Q: What does DFT (r2SCAN) give for Ti2Os4SnGe (112) [#123]?
A: The work function is 4.55 eV.

Task: estimate the DFT (r2SCAN) result for the (001) surface of ZrIr [P21/m].
Answer: work function 3.94 eV

Task: estimate the DFT (r2SCAN) result for CuAl2-type diiron boride (111).
Answer: work function 4.31 eV
In experiments on Fe2B (I4/mcm), the work function is 3.3 eV.

Q: What does DFT (r2SCAN) give for tau1-Fe3Al3Si2 (010)?
A: The work function is 4.72 eV.

Task: estimate the DFT (r2SCAN) result for ScTi8O6 (201) [#13].
Answer: work function 3.41 eV

Task: estimate the DFT (r2SCAN) result for CsRbSc6Hf4N12 (001) [#10].
Answer: work function 1.58 eV

Task: estimate the DFT (r2SCAN) result for the (311) surface of Fe3Sn4 [C2/m].
Answer: work function 4.31 eV

Q: What does DFT (r2SCAN) give for the (20-1) surface of TiTaFeCoAs2 [P21/m]?
A: The work function is 4.16 eV.

Task: estimate the DFT (r2SCAN) result for Y2Ni4Ga3 (150) [#64] (spin-restricted).
Answer: work function 3.65 eV

Q: What does DFT (r2SCAN) give for the (110) surface of TaPt [P4/nmm]?
A: The work function is 4.76 eV.

Task: estimate the DFT-PBEsol result for NiGaSn (01-15) [#166] (spin-restricted).
Answer: work function 4.41 eV

Task: estimate the DFT (r2SCAN) result for CaAl3 (01-18) [#166].
Answer: work function 3.81 eV